Computed values

We ran HSE06 + spin-orbit coupling on In0.5Al0.5As0.5625P0.4375/In0.375Ga0.625As on In0.75Al0.25P(001) and found that its conduction-band edge of In0.375Ga0.625As above that of In0.5Al0.5As0.5625P0.4375 is -0.673 eV, its valence-band edge of In0.5Al0.5As0.5625P0.4375 above that of In0.375Ga0.625As is -0.474 eV, its theoretical band gap of In0.5Al0.5As0.5625P0.4375 is 1.906 eV and its theoretical band gap of In0.375Ga0.625As is 0.759 eV.
We ran HSE06 + spin-orbit coupling on the junction between Si and Si1−xGex (x = 0.3125) grown on Si0.65625Ge0.34375(001) and found that its conduction-band edge of Si0.6875Ge0.3125 above that of Si is 0.252 eV, its valence-band edge of Si above that of Si0.6875Ge0.3125 is -0.165 eV, its theoretical band gap of Si is 0.896 eV and its theoretical band gap of Si0.6875Ge0.3125 is 0.984 eV.
When SrTiO3/Sr0.5Pb0.5TiO3 on KTaO3(001) is calculated with a dielectric-dependent hybrid + spin-orbit coupling (remark: this method failed a lab check: barrier for electrons), the conduction-band edge of Sr0.5Pb0.5TiO3 above that of SrTiO3 is -0.085 eV.
We ran HSE06 + spin-orbit coupling on In0.8125Ga0.1875As0.6875Sb0.3125/GaAs0.1875Sb0.8125 on GaSb(001) and found that its conduction-band edge of GaAs0.1875Sb0.8125 above that of In0.8125Ga0.1875As0.6875Sb0.3125 is 0.503 eV, its valence-band edge of In0.8125Ga0.1875As0.6875Sb0.3125 above that of GaAs0.1875Sb0.8125 is -0.237 eV, its theoretical band gap of In0.8125Ga0.1875As0.6875Sb0.3125 is 0.105 eV and its theoretical band gap of GaAs0.1875Sb0.8125 is 0.371 eV.
When the junction between PbZrO3 and SrHfO3 grown on SrHfO3(001) is calculated with a dielectric-dependent hybrid + spin-orbit coupling (remark: this method failed a lab check: barrier for electrons), the conduction-band edge of SrHfO3 above that of PbZrO3 is 1.557 eV.
When the junction between GaAs1−xPx (x = 0.1875) and GaAs1−xPx (x = 0.5625) grown on GaAs(110) is calculated with HSE06 + spin-orbit coupling, the conduction-band edge of GaAs0.4375P0.5625 above that of GaAs0.8125P0.1875 is 0.109 eV, the valence-band edge of GaAs0.8125P0.1875 above that of GaAs0.4375P0.5625 is 0.122 eV, the theoretical band gap of GaAs0.8125P0.1875 is 1.433 eV and the theoretical band gap of GaAs0.4375P0.5625 is 1.664 eV.
When the junction between InxGa1−xAs (x = 0.875) and Al0.6875Ga0.3125As0.1875Sb0.8125 grown on InAs(001) is calculated with HSE06 + spin-orbit coupling, the conduction-band edge of Al0.6875Ga0.3125As0.1875Sb0.8125 above that of In0.875Ga0.125As is 1.328 eV, the valence-band edge of In0.875Ga0.125As above that of Al0.6875Ga0.3125As0.1875Sb0.8125 is -0.205 eV, the theoretical band gap of In0.875Ga0.125As is 0.256 eV and the theoretical band gap of Al0.6875Ga0.3125As0.1875Sb0.8125 is 1.379 eV.
We ran HSE06 + spin-orbit coupling on In0.4375Al0.5625As/In0.5625Ga0.4375As on InP(110) and found that its conduction-band edge of In0.5625Ga0.4375As above that of In0.4375Al0.5625As is -0.592 eV, its valence-band edge of In0.4375Al0.5625As above that of In0.5625Ga0.4375As is -0.297 eV, its theoretical band gap of In0.4375Al0.5625As is 1.497 eV and its theoretical band gap of In0.5625Ga0.4375As is 0.608 eV.